{"formula": "ZrNb2C3", "sg": "Immm", "case": "(103) face", "xc": "r²SCAN", "surface energy [J/m2]": 1.59}
{"formula": "lithium scandate (LiScO2)", "sg": "Pnma", "case": "(001) face", "xc": "r2SCAN+rVV10", "surface energy [J/m2]": 1.33}
{"formula": "Zr9S", "sg": "Fddd", "case": "(101) surface", "xc": "r²SCAN", "remark": "perhaps lowered by a distortion", "surface energy [J/m2]": 1.52}
{"formula": "PbLa2Te4", "sg": "I-42d", "case": "(110) face", "xc": "r2SCAN+rVV10", "surface energy [J/m2]": 0.59}
{"formula": "PtSnO4", "sg": "P-421m", "case": "(100) face", "xc": "r²SCAN", "surface energy [J/m2]": 1.76}
{"formula": "Pt2Ga", "sg": "Fm-3m", "case": "(100) surface", "xc": "r²SCAN", "surface energy [J/m2]": 1.70}
{"formula": "TiC8", "sg": "P6/mmm", "case": "(0001) face", "xc": "r²SCAN", "surface energy [J/m2]": 0.74}
{"formula": "ScRh2In", "sg": "P4/mmm", "case": "(101) face", "xc": "r²SCAN", "surface energy [J/m2]": 1.83}